Simulation summary

Crystal, Symmetry, Case, Functional, Remark, Formation energy [eV]
4H-zinc sulfide, -, "neutral missing Zn atom (site 2 of 2), supercell of 32 atoms, under zinc-rich conditions", DFT (r2SCAN), doubtful: it includes the strain energy of another functional's geometry, 4.62
GeSi5N8, I-4, "neutral missing N atom (next to 1 Ge and 2 Si), 28 atoms per supercell, pure elements as reference", PBEsol+D3(BJ), doubtful: it includes the strain energy of another functional's geometry, 4.41
MgCdZn2O4, P3m1, "neutral Mg-on-Zn antisite (site 2 of 2), 32-atom cell, from the pure elements", DFT (PBEsol), -, -2.45
WMoSSe3, P3m1, "neutral S vacancy (next to 3 Mo), 36-atom cell, from the pure elements", rev-vdW-DF2, -, 3.42
C1b MnPtSb, -, "neutral missing Pt atom, 24 atoms per supercell, pure elements as reference", SevenNet-0 (machine-learned potential), -, 1.54
Si3CGe2, P3m1, "neutral C-on-Ge antisite defect (site 2 of 2), 24 atoms per supercell, pure elements as reference", DFT (PBEsol), -, 0.41
KBiS2, R-3m, "neutral Bi vacancy, 28-atom cell, from the pure elements", SevenNet-l3i5 (machine-learned potential), -, 3.18
ZrTiN2O, Cc, "neutral missing N atom (site 2 of 2), 30 atoms per supercell, pure elements as reference", SevenNet-l3i5+D3(BJ) (machine-learned potential), -, 3.20